formula, symmetry, case, measured, method, remark, result
HfSnO4, P2/c, -, -, "derived from HSE06, and from the study of self-trapping (r2SCAN, with the carrier's self-interaction removed), with any spin-orbit correction", -, computed Eg (incl. any SOC shift) − small electron polaron level depth 3.68 eV
TbAs3Se6, P21/m, -, -, r2SCAN+rVV10, -, ρ_calc 5.73 g/cm^3; decomposition energy (negative if stable) 33 meV atom⁻¹
WRu6Al5, Cmmm, -, -, DFT (r2SCAN), -, ρ_calc 9.46 g/cm^3; decomposition energy (negative if stable) -6 meV atom⁻¹; energy of cohesion 6.00 eV/atom; D(EF) 0.52 per eV per atom
Ta3Al, Cmcm, -, "Ta3Al (phase not stated): formation enthalpy -37.2 kJ/mol (298 K, Knudsen effusion mass spectrometry)", the RPA on formation and cohesion (on r2SCAN's orbitals), -, formation energy from exact exchange plus RPA correlation (EXX+RPA) -0.16 eV/atom; RPA atomization energy per atom 7.02 eV/atom
La2MgBi2, I4/mmm, -, -, DFT (r2SCAN), -, bulk modulus B 49 GPa
GaTeCl, Pnnm, (010) surface, -, r2SCAN+rVV10, -, surface energy γ 0.13 J/m²
Sr3Ga2O6, I4/mmm, -, -, G0W0 with spin-orbit coupling, -, computed Eg 3.47 eV
HfFe3, P3m1, -, -, DFT (r2SCAN), -, largest atom-resolved magnetic moment 3.13 μ_B; saturation magnetisation μ_0M_s 1.33 T; spin polarization ratio at the Fermi energy (absolute value) 2 %; energy advantage of parallel spin alignment over the best alternative arrangement 66 meV per magnetic atom
ZnGeO3, C2/c, -, -, DD-RSH-CAM with spin-orbit coupling, -, computed Eg 5.62 eV
AgHg2GaS4, I-4, -, -, DFT (r2SCAN), -, formation energy per atom -0.41 eV/atom
Ba4Hf3O10, I4/mmm, -, -, DFT (r2SCAN), -, elongation of the Wulff shape 1; particle flatness (Wulff model) 1.88; dominant facet family's share of the equilibrium crystal shape (ECS) area 50 %; area-averaged γ of the equilibrium crystal shape (ECS) 0.89 J/m²; 5 nm particle formation energy -3.434 eV/atom; Wulff crystal sphericity 0.82
Cd2MnO4, Pbam, -, -, r2SCAN+rVV10, -, net magnetization 0.00 μB per atom
Ag8InGa7O16, C2/m, -, -, r2SCANh, -, net magnetization 0.00 μB per atom
SrSn3Se4, R-3m, (0001) face, -, r2SCAN+rVV10, -, surface energy γ 0.38 J/m²
Sr2Ga, C2/m, -, -, r2SCAN+rVV10, -, ρ_calc 3.44 g/cm^3; decomposition energy (negative if stable) 8 meV atom⁻¹; energy of cohesion 2.64 eV/atom; D(EF) 0.50 per eV per atom
Na4Ge2Se5, P-1, neutral selenium-site vacancy, -, r2SCAN+rVV10, -, change in net magnetic moment per vacancy 0.00 μ_B
Nb2C, P-3m1, (0001) face, -, "BEEF-vdW, on RPBE's structures", -, O adsorption energy (BEEF-vdW) -2.70 eV
Sn2SiS6, Ibam, -, -, r2SCAN+rVV10, -, net magnetization 0.00 μB per atom
Ho2TeSe2, Immm, -, -, r2SCAN+rVV10, -, formation energy per atom -2.00 eV/atom
Sc15ZrMo8O48, P1, -, -, DFT (r2SCAN), the magnetic order is undecided, net magnetization 0.01 μB per atom
Ba2ZnTeO6, R-3m, -, -, DFT (r2SCAN), -, atomic volume 14.1 Å³/atom
Ca32Ti7SnN32, P1, -, -, r2SCANh, -, ρ_calc 3.20 g/cm^3; decomposition energy (negative if stable) 1 meV atom⁻¹
LaCuOTe, P4/nmm, -, "band gap 2.31 eV (P4/nmm, 298 K, bulk)", hybrid DFT (HSE06), -, computed Eg^dir 2.17 eV
Zr2Cd3, I4/mmm, -, -, DFT (r2SCAN), -, atomic volume 21.4 Å³/atom